* gas-phase reaction Al(CH3)3 + SiH(OSiH3)3 → AlH(CH3)2 + Si(CH3)(OSiH3)3, second reactant: a molecular model of a hydride; surface modeled: silica: PBE0-D3(BJ)//ωB97X-D3(BJ) (remark: not checked against measurements) ΔH_r(T = 298 K) -15.3 kJ/mol